Crystal, System, Method, Remark, Quadrupole coupling C_Q of ¹⁷O [MHz], Field-gradient asymmetry η
"amorphous multicomponent oxide with In, Ga and Zn cations in a mole ratio of 1:1:2", "O atom (bonded to 1 In, 1 Ga and 2 Zn; 3.90 Å from the defect) at interstitial H (charge +1; as a hydroxyl; nearest metals Zn at 2.4 Å, Zn at 2.6 Å, Zn at 2.9 Å, In at 2.9 Å and In at 3.4 Å)", r²SCAN, such values missed their lab check; a learned potential made the glass, 2.73, 0.44